First-principles data

* a 6-atom Au cluster on monolayer MoS2, lowest flat-lying form: r2SCAN+rVV10 (remark: the flat form isn't level) closest Au···Au contact within the cluster 2.62 Å, min. distance to a surface sulfur atom 2.40 Å, overall charge state of the cluster from Bader charge analysis 0.05 e, cluster-projected net spin moment, Hirshfeld scheme 0.0 μ_B, adhesion energy from a single-point free-cluster reference at the supported geometry (positive if bound) 2.83 eV
* Au_3 cluster on the clean distorted cubic TaN(100) surface, most stable of the structures adsorbed flat: GGA-PBEsol (remark: a soft, vacancy-free slab, unlike the real crystal) closest Au···Au contact within the cluster 2.80 Å, min. distance to a surface tantalum atom 2.62 Å, overall charge state of the cluster from Bader charge analysis -1.31 e, cluster-projected net spin moment, Hirshfeld scheme 0.0 μ_B, adhesion energy from a single-point free-cluster reference at the supported geometry (positive if bound) 6.07 eV
* Au cluster (n = 6) deposited on α-cristobalite SiO₂(101) with 4.9 Q³ (single) silanols per nm², most stable 3D or vertical isomer: r2SCAN+rVV10 closest Au···Au contact within the cluster 2.58 Å, min. distance to a surface oxygen atom 2.36 Å, overall charge state of the cluster from Bader charge analysis -0.03 e, cluster-projected net spin moment, Hirshfeld scheme 0.0 μ_B, adhesion energy from a single-point free-cluster reference at the supported geometry (positive if bound) 1.70 eV
* a 6-atom Au cluster on monolayer 1T-HfS2, lowest heaped or upright form: r2SCAN+rVV10 closest Au···Au contact within the cluster 2.60 Å, min. distance to a surface sulfur atom 2.37 Å, overall charge state of the cluster from Bader charge analysis 0.04 e, cluster-projected net spin moment, Hirshfeld scheme 0.0 μ_B, adhesion energy from a single-point free-cluster reference at the supported geometry (positive if bound) 2.24 eV
* gold cluster containing 3 atoms, supported on copper(100), most stable 3D or vertical isomer: r2SCAN+rVV10 closest Au···Au contact within the cluster 2.62 Å, min. distance to a surface copper atom 2.53 Å, overall charge state of the cluster from Bader charge analysis -0.77 e, cluster-projected net spin moment, Hirshfeld scheme 0.0 μ_B, adhesion energy from a single-point free-cluster reference at the supported geometry (positive if bound) 6.65 eV
* 4-atom Au cluster on the bare, p(2×2)-reconstructed Si(100) surface with buckled dimers, most stable 3D or vertical isomer: r2SCAN+rVV10 (remark: may include a change of the surface itself) closest Au···Au contact within the cluster 2.64 Å, min. distance to a surface silicon atom 2.29 Å, cluster-projected net spin moment, Hirshfeld scheme 0.0 μ_B, adhesion energy from a single-point free-cluster reference at the supported geometry (positive if bound) 8.73 eV
* a 4-atom Au cluster on bare ZrN(100), lowest flat-lying form: r2SCAN+rVV10 closest Au···Au contact within the cluster 2.90 Å, min. distance to a surface zirconium atom 2.78 Å, overall charge state of the cluster from Bader charge analysis -2.40 e, cluster-projected net spin moment, Hirshfeld scheme 0.0 μ_B, adhesion energy from a single-point free-cluster reference at the supported geometry (positive if bound) 9.32 eV
* Au_2 on NH-terminated TiN(111), NH filling every site of the next N layer, most stable 3D or vertical isomer: r2SCAN+rVV10 (remark: an idealized termination) closest Au···Au contact within the cluster 2.49 Å, min. distance to a surface nitrogen atom 2.12 Å, overall charge state of the cluster from Bader charge analysis -0.23 e, cluster-projected net spin moment, Hirshfeld scheme 0.0 μ_B, adhesion energy from a single-point free-cluster reference at the supported geometry (positive if bound) 1.59 eV